| formula | space group | method | largest atomic moment [μB] | magnetisation [T] | lead of parallel spins over the best other order [meV per magnetic atom] | observed |
|---|---|---|---|---|---|---|
| Al$_{2}$MnO$_{4}$ spinel | Fd$\bar{3}$m | r2SCAN+U+rVV10 | 4.00 | 0.00 | -30 | ordered moment = 3.91 μB (cubic, for Mn, 4.2 K) |